DFT results

B3LYP-D4/C-PCM with 12 explicit outer waters gives [FeF<sub>6</sub>]³⁻(aq) (high-spin octahedral, S = 5/2) a mean bond length ⟨Fe–F⟩ of 1.970 Å, a hydrogen-bond number N<sub>HB</sub> (donor: solute, acceptor: outer waters) of 0.00 and a number of HOH···solute hydrogen bonds from the outer waters of 10.